DFT results

With r²SCAN+D4, we obtain for CuSbTe3 (R3m) a magnetic moment per atom of 0.0 μB per atom.

Calculations on CaWO4 (I41/amd) with r²SCAN0 yield a magnetic moment per atom of 0.0 μB per atom.

Calculations on NbS2 (R-3m) with rev-vdW-DF2 yield a magnetic moment per atom of 0.0 μB per atom.

With r²SCAN+rVV10, we obtain for Ba2SiP4 (I-42d) a magnetic moment per atom of 0.0 μB per atom.

With rev-vdW-DF2, we obtain for Rb6PdGe2S8 (P-1) a magnetic moment per atom of 0.0 μB per atom.

With DFT (r2SCAN), we obtain for Ta3WN4 (P-6m2) a magnetic moment per atom of 0.0 μB per atom.

With rev-vdW-DF2, we obtain for Sr2Te5Br2 (Cmcm) a magnetic moment per atom of 0.0 μB per atom.

Calculations on InSnTe2 (P4/mmm) with r²SCAN+rVV10 yield a magnetic moment per atom of 0.0 μB per atom.

Calculations on stannite Cu2ZnGeS4 with hybrid DFT (HSE06) yield a magnetic moment per atom of 0.0 μB per atom.

Calculations on Pt4Ge3As2Te3 (R3) with r²SCAN+rVV10 yield a magnetic moment per atom of 0.0 μB per atom.

Calculations on TlAgMn3Te4 (Ima2) with r²SCAN+rVV10 yield a magnetic moment per atom of 0.0 μB per atom.

Calculations on Au2Be (I4/mmm) with DFT (LDA) yield a magnetic moment per atom of 0.0 μB per atom.

With DFT (r2SCAN), we obtain for epsilon-Ag3Sn (Pmmn) a magnetic moment per atom of 0.0 μB per atom.

With hybrid DFT (HSE06), we obtain for Hf4WO11 (C2) a magnetic moment per atom of 0.0 μB per atom.

Calculations on Sc2O2Te (P21/m) with DFT (r2SCAN) yield a magnetic moment per atom of 0.0 μB per atom.

Calculations on ZrCuSiAs-type LaZnAsO (P4/nmm) with DFT (r2SCAN) yield a magnetic moment per atom of 0.0 μB per atom.

Calculations on ReRuOsB6 (Amm2) with DFT (r2SCAN) yield a magnetic moment per atom of 0.0 μB per atom.

Calculations on ReRu2GaGe4 (P-4n2) with DFT (r2SCAN) yield a magnetic moment per atom of 0.0 μB per atom.

Calculations on MgZnTe2 (I-42d) with r²SCAN+rVV10 yield a magnetic moment per atom of 0.0 μB per atom.

Calculations on MgMnF4 (P21/c) with r²SCAN+U yield a magnetic moment per atom of 0.0 μB per atom.

With DFT (r2SCAN), we obtain for Zn2TeO5 (Cmcm) a magnetic moment per atom of 0.0 μB per atom.

Calculations on NbCuGa2 (P4/mmm) with DFT (r2SCAN) yield a magnetic moment per atom of 0.0 μB per atom.

With DFT (r2SCAN), we obtain for AlSi8As (R3m) a magnetic moment per atom of 0.0 μB per atom.

With DFT (r2SCAN), we obtain for Au5HgSi (P4/mmm) a magnetic moment per atom of 0.0 μB per atom.